Crystal  Symmetry  Case  Theory  Remark  Result
otherwise hydrogen-covered 4H-SiC(0001)  -  reaction SiCl3CH3(g) → SiCl2CH3* + Cl* (dissociative adsorption) at two neighbouring top atoms (bare Si and bare Si), 0.98 nm² cell  ωB97M-V//r2SCAN+rVV10  r2SCAN+rVV10 missed its lab check on barriers; a spin crossing wasn't calculated  reverse barrier 2.50 eV
gaseous Zn(NH2)2  -  -  PBE0-D3(BJ)  -  Zn-N distance (centre to ligand) 1.798 Å; intrinsic atomic orbital charge on the central Zn 1.34 e; Bader charge on the central Zn 1.06 e
amorphous 1:3:6 indium-gallium-zinc oxide  -  Ga atom (bonded to 4 O; 3.61 Å from the defect) at an O vacancy holding one H (charge -1; as H on metal; the missing O was bonded to 2 Ga and 2 Zn; nearest metals Ga at 1.8 Å, Ga at 2.2 Å, Zn at 2.4 Å, Zn at 2.6 Å and Zn at 2.9 Å)  HSE06 on r2SCAN geometries  such values missed their lab check; a learned potential made the glass; metals trap two of the electrons, and in HSE06 such forms are almost never as stable as charge +1; the sign means little, as η is near 1  quadrupole coupling C_Q of ⁷¹Ga -9.7 MHz
hydrogen adatom on a clean rhenium (0001) surface  -  coverage 0.95 per nm²  vdW-DF2  the same calculation in r2SCAN+rVV10 missed its lab check  adsorption energy (negative if bound) -2.91 eV; adsorption energy (against half a free H2 molecule) -0.47 eV
otherwise adsorbate-free GaAs(110) surface  -  reaction H* → H(g) (desorption of a radical) at a surface Ga atom, a neighbouring As bears nothing, 1.35 nm² cell  RPBE//r2SCAN+rVV10  not checked against measurements  desorption energy 1.43 eV
otherwise H-covered Si(001)-2×1  -  band of the wag of GeH2 bonded to two Si (mixed with the twist of GeH2 bonded to two Si; one mode per cell) at the reacting site before the step Cl* + H* → HCl(g) (with one atom from each of two neighbouring top atoms that aren't dimerised (GeH-Cl and GeH-H); each site atom also has an outer H), 2.4 nm² cell  rev-vdW-DF2  not checked against measurements  infrared intensity (per cell, field normal to the surface) 0.0 km/mol
clean, distorted cubic TaN(100) surface  -  Mo atom (bonded to 6 C) of intact adsorbed Mo(CO)6, coverage 0.65 per nm²  RPBE ΔSCF on r2SCAN+rVV10 geometries  its lab check passed, but had no case like this; the thin slab distorts; the surface is metastable, as it has a lower form; the slab is probably too thin, so it may be 0.4 eV off; its calibration, in a metal, may not carry over; less sure for a transition metal in a compound  core-level Mo 3d5/2 binding energy (from the Fermi level, calibrated to one measured line) 228.12 eV
dissociation of SiH$_3$N(C(CH$_3$)(NCH$_3$))(CH$_3$)* into SiH$_2$N(C(CH$_3$)(NCH$_3$))(CH$_3$)* and H* on Ni-terminated δ-Ni$_2$Si(100) (cell axes b < a < c)  -  -  harmonic transition-state theory on rev-vdW-DF2  this method missed its lab check on barriers; it probably has a faster way to split  log10 of the forward rate constant in s⁻¹ (200 °C) 13.0; log10 of the forward rate constant in s⁻¹ (300 °C) 13.1; log10 of the forward rate constant in s⁻¹ (400 °C) 13.1; log10 of the backward rate constant in s⁻¹ (300 °C, per site at unit coverages) 10.4; log10 of the reaction probability per collision from the gas (300 °C) 0.0
gas-phase bond cleavage in WHF$_2$⁻ yielding WF$_2$ + H⁻  -  -  ωB97M-V//ωB97X-D3(BJ)  not checked against measurements; a ground state's spin is unsure  dissociation energy at 0 K 2.84 eV
crystalline GaF$_3$  R-3c  etch reaction GaF3(s) + 2 Hacac(g) → GaF(acac)2(g) + 2 HF(g)  rev-vdW-DF2//r2SCAN+rVV10  only r2SCAN+rVV10 has a lab check's verdict  overall reaction energy per atom removed 1.38 eV
H-covered AlN(0001)  -  reaction Al(CH3)3(g) + H* → Al(CH3)2* + CH4(g) (exchange with a surface group; the molecule's C atom bonds to the surface group's H atom, and the rest of the molecule stays on the surface) at a surface Al atom, H on three top atoms in four, 1.00 nm² cell  r2SCAN+rVV10  other bonds change too  zero-point correction to the activation barrier (from the start of the path) -0.04 eV; zero-point correction to the transition-state energy (relative to the separated reactants) 0.06 eV; zero-point correction to the reaction energy (from the separated reactants to the separated products) 0.13 eV
amorphous In-Ga mixed oxide with a molar In-to-Ga ratio of 1:2  -  O vacancy (charge +1; the missing O was bonded to 1 In and 2 Ga; nearest metals Ga at 1.7 Å, In at 2.1 Å, Ga at 2.5 Å, In at 3.1 Å and Ga at 3.6 Å)  r2SCAN meta-GGA  not checked against measurements; a learned potential made the glass; this form is never the stable one in HSE06  standard deviation of the whole ESR pattern from In, Ga and H hyperfine splittings 153.0 mT; standard deviation of the whole ESR pattern from In, Ga and H hyperfine splittings (without the nucleus that adds most) 56.9 mT; participation ratio of the spin (as a share of a cell of about 180 atoms) 0.044
ferroelectric Pca2_1 ZrO$_2$(001) film sandwiched between W(110) electrodes under short-circuit conditions  -  8 cation planes thick, bcc W strained to fit the film, abrupt single-domain model, polarization counted from cubic fluorite, at the interface that the polarization points away from  r2SCAN+rVV10  not checked against measurements  areal density of contacts from the film's O to the electrode's W 17.5 per nm²; shortest length of contacts from the film's O to the electrode's W 2.04 Å; mean length of contacts from the film's O to the electrode's W 2.15 Å; areal density of contacts from the film's Zr to the electrode's W 28.8 per nm²; shortest length of contacts from the film's Zr to the electrode's W 2.99 Å; mean length of contacts from the film's Zr to the electrode's W 3.46 Å
gas-phase dissociative ionization e⁻ + InCl(NEtMe) → In(NEtMe) + Cl⁺ + 2 e⁻  -  -  CCSD(T)//ωB97X-D3(BJ)  not checked against measurements  thermochemical threshold energy at 0 K 15.21 eV
clean W(110)  -  (cyclopentadienyl)tris(dimethylamido)hafnium adsorbed on a full inhibitor layer of ethanol (bound by EtOH → C2H5O* + ½ H2; 6.7 per nm²), less one molecule per cell,, 1.48 nm² cell  transition-state theory on r2SCAN+rVV10  not checked against measurements; the reference layer relaxed to a lower form; with estimated vibrations  Arrhenius activation energy of molecular desorption (250 °C) 0.69 eV; log10 of the prefactor of molecular desorption in s⁻¹ (250 °C) 19.1; log10 of the rate constant of molecular desorption in s⁻¹ (150 °C) 10.9; log10 of the rate constant of molecular desorption in s⁻¹ (250 °C) 12.5
B-doped layered hexagonal GaN (20.8% of cation sites, layers held flat)  -  stress-free, one quasi-random Ga38B10N48 cell  r2SCAN+rVV10  not checked against measurements  lattice constant a 3.074 Å; lattice constant c 5.357 Å
isolated neutral B–I atom pair  -  lowest electronic state found, head-on collision, by centre-of-mass energy  scalar-relativistic r2SCAN  not checked against measurements  distance of closest approach (at 1000 eV) 0.4106 Å; distance of closest approach (at 3000 eV) 0.2577 Å
the Σ13 (431)[-111] symmetric tilt grain boundary in CsCl-type RuAl  -  -  r2SCAN + Landauer transport  this method missed its lab check on pure metals' clean boundaries  specific resistance 1.24 fΩ m²; mean electron reflection probability 62.8 %; Landauer conductance per area 0.5079 ×10¹⁵ S/m²
gas-phase dissociation AsCl2(NEt2)⁻ → AsCl(NEt2) + Cl⁻  -  -  ωB97M-V//ωB97X-D3(BJ)  not checked against measurements  dissociation energy at 0 K 1.08 eV
the reaction Rh(MeCp)(chd)* → Rh(cyclo[C(CH2)CHCHCHCH])(chd)* + H* on Rh(111)  -  chd: 1,3-cyclohexadiene  harmonic transition-state theory on optB88-vdW//rev-vdW-DF2  the same calculation in rev-vdW-DF2 missed its lab check on barriers  log10 of the forward rate constant in s⁻¹ (200 °C) 9.2; log10 of the forward rate constant in s⁻¹ (300 °C) 9.9; log10 of the forward rate constant in s⁻¹ (400 °C) 10.3; log10 of the backward rate constant in s⁻¹ (300 °C, per site at unit coverages) -8.3; log10 of the reaction probability per collision from the gas (300 °C) 0.0
amorphous WO3 with 4.1 OH per nm² (a model of tungsten's native oxide)  -  reaction [C4H12NSi]H* + MoCl5 → [C4H12NSi]MoCl4* + HCl at a full inhibitor layer of bis(dimethylamino)dimethylsilane (bound by SiMe2(NMe2)2 + 2 H* → SiC4H13N* + C2H7N; 2.0 per nm²), 1.46 nm² cell, gas at 10 Pa  transition-state theory on HSE06-D3(BJ)//r2SCAN+rVV10  not checked against measurements; a product has no bond to the surface, and might desorb; one patch of a glass that a learned potential made; other bonds change too; the reference layer relaxed to a lower form; with estimated vibrations  log10 of the reverse rate constant in s⁻¹ (400 °C) 6.1; Arrhenius activation energy of desorption of the gaseous product (400 °C) 0.40 eV; log10 of the rate constant of desorption of the gaseous product in s⁻¹ (400 °C) 11.8
gaseous PH(NMe2)  -  name: (dimethylamido)hydridophosphorus  B2GP-PLYP-D3(BJ)//ωB97X-D3(BJ)  not checked against measurements  vertical ionization energy 6.75 eV; adiabatic ionization energy 6.64 eV; vertical electron affinity 0.04 eV; adiabatic electron affinity 0.64 eV; anion vertical detachment energy 1.06 eV
organosilicate glass (SiCOH) with two methyl groups to three Si (modelled as Si27C18O45H54)  -  one NH3 molecule, at one cell's lowest site, centred 3.16 Å from the nearest atom of the undisturbed glass, closest contact H to O 2.34 Å, at rest  r2SCAN+rVV10  the glass is a bond-switching model  harmonic wavenumber of the guest with the glass held still (7th highest mode) 280 cm-1; harmonic wavenumber of the guest with the glass held still (8th highest mode) 250 cm-1; harmonic wavenumber of the guest with the glass held still (9th highest mode) 130 cm-1; harmonic wavenumber of the guest with the glass held still (10th highest mode) 110 cm-1; harmonic wavenumber of the guest with the glass held still (11th highest mode) 90 cm-1; harmonic wavenumber of the guest with the glass held still (12th highest mode) 70 cm-1
diffusion of the Co vacancy along the coincidence interface of B20 CoSi(001) with bcc Ta(110)  -  matched at 6:15 surface cells, rotated by 1°, Ta strained by 2.7% and -3.2%  RPBE  the same calculation in r2SCAN missed its lab check; an idealized interface; not relaxed in its magnetic state; the saddle's electronic state is unsure; the interface was relaxed in a higher electronic state  migration barrier in the easiest direction minus the bulk's -0.27 eV; migration barrier in the easiest direction minus the bulk's, plus the segregation energy -0.95 eV
Mg at the (10-12)[1-210] symmetric tilt boundary in hexagonal close-packed Ru  -  1.46 solute atoms per nm²  r2SCAN meta-GGA  this method missed its lab check  segregation energy from its most stable site in bulk Ru (negative if bound) (most stable site) -0.59 eV
reaction C2H6* → 2 CH3* on Si/Ti-terminated C54-TiSi2(131) (axes a < b < c)  -  -  harmonic transition-state theory on RPBE//rev-vdW-DF2  -  log10 of the forward rate constant in s⁻¹ (200 °C) -13.3; log10 of the forward rate constant in s⁻¹ (300 °C) -8.9; log10 of the forward rate constant in s⁻¹ (400 °C) -5.8; log10 of the backward rate constant in s⁻¹ (300 °C, per site at unit coverages) -5.6; log10 of the reaction probability per collision from the gas (300 °C) -23.8
hydroxylated m-HfO$_2$(-111) with terminal and bridging OH coverages of 2.3 and 2.3 nm⁻²  -  surface O atom (bonded to H and Hf, and to Si of the adsorbate; 0.6 Å above the adsorbate-free surface's top heavy atom) beside reacted SiMe3Cl (split into C3H9Si (on O) and Cl (on Hf)), coverage 0.76 per nm²  r2SCAN ΔSCF on r2SCAN+rVV10 geometries  its lab check passed, but had no case like this; other products may be lower  core-level O 1s binding energy (from the vacuum level of the adsorbate-free surface, calibrated to one measured line) 538.20 eV; core-level O 1s binding-energy shift (relative to the substrate's own line) 3.00 eV; initial-state part of the O 1s shift (relative to the substrate's own line) 1.56 eV; final-state (screening) part of the O 1s shift (relative to the substrate's own line) 1.44 eV
isolated neutral B–In atom pair  -  lowest electronic state found, spin-unrestricted  scalar-relativistic r2SCAN  -  net number of unpaired spins (0.9 Å apart) 2; net number of unpaired spins (1 Å apart) 2; net number of unpaired spins (1.1 Å apart) 2; net number of unpaired spins (1.2 Å apart) 2; net number of unpaired spins (1.3 Å apart) 2; net number of unpaired spins (1.4 Å apart) 2
amorphous InGaZnO$_4$ (a-InGaZnO$_4$)  -  O atom (bonded to 1 In, 1 Ga and 2 Zn; 3.06 Å from the defect) at an O vacancy holding two H (charge +2; as one H on metal and a hydroxyl; the missing O was bonded to 1 In, 1 Ga and 1 Zn; nearest metals Ga at 1.8 Å, In at 2.4 Å, Zn at 2.5 Å, Zn at 3.0 Å and Ga at 3.6 Å)  r2SCAN meta-GGA  not checked against measurements; a learned potential made the glass; without the cell's charged background, about 0.2 eV higher per unit of positive charge; with the core hole its sign may differ  initial-state O 1s binding-energy shift (relative to its element's mean in the defect-free film) -0.17 eV; initial-state O 1s binding-energy shift (relative to the same atom without the defect) 0.33 eV
intermediate in the aqueous cleavage of the Si-Si bond of SiH2(OH)-SiH3 (a cluster model of silicon) by water  -  3 further explicit waters, in pure water, direct path with no adduct; at this point: with the bond broken and a new group on the center  ωB97M-V/SMD//B3LYP-D4  -  intrinsic atomic orbital charge on the central Si 1.37 e; intrinsic atomic orbital charge on the leaving Si -0.19 e
CH$_3$O overlayer on Co(0001)  -  0.85 nm² cell  RPBE//rev-vdW-DF2  not checked against measurements  mean formation energy per adsorbate (1.2 per nm², against CH4(g), H2O(g) and H2(g)) 1.16 eV; mean formation energy per adsorbate (2.4 per nm², against CH4(g), H2O(g) and H2(g)) 1.24 eV; mean formation energy per adsorbate (3.5 per nm², against CH4(g), H2O(g) and H2(g)) 1.27 eV; mean formation energy per adsorbate (4.7 per nm², against CH4(g), H2O(g) and H2(g)) 1.33 eV; mean formation energy per adsorbate (5.9 per nm², against CH4(g), H2O(g) and H2(g)) 1.40 eV; mean formation energy per adsorbate (7.1 per nm², against CH4(g), H2O(g) and H2(g)) 1.47 eV
gaseous Si(OMe)3(OiPr)  -  name: isopropoxytrimethoxysilane  ωB97M-V//ωB97X-D3(BJ)  -  change in the cation's energy on relaxing from the neutral's geometry -0.81 eV